First-principles data

Ac1 O4 Rb1 Ti1 [P212121] | r²SCAN | electron self-trapping energy: 1.05 eV | depth of the self-trapped electron's level: 2.34 eV | depth of the level of an electron self-trapped on Ti: 2.34 eV
laumontite-type SiO2 incorporating 0 CH2 bridging units | The DFT code (rVV10) | stiffness under even strain: 37.7 GPa | static permittivity: 3.37 | binding of H2O: 35.0 kJ/mol
Au3 In1 Pb1 [P-3m1] | r2SCAN+rVV10 | volume: 22.4 Å³/atom
Ge2 Pt1 Y1 [Immm] | GGA-PBEsol | formation energy: -0.94 eV/atom